DFT results

* Cd2ZnHgSe2Te2 in Cm: WC (remark: doubtful: it includes the strain energy of another functional's geometry) energy relative to the composition-weighted average of CdZnSeTe and CdHgSeTe in their R3m forms -1.456 meV per atom